Calculated properties

A (11-20) slab of HgZn3S3Te [P3m1, #156] (8.0 Å thick) was studied in LDA, where its calculated minimum direct band gap equals 1.355 eV.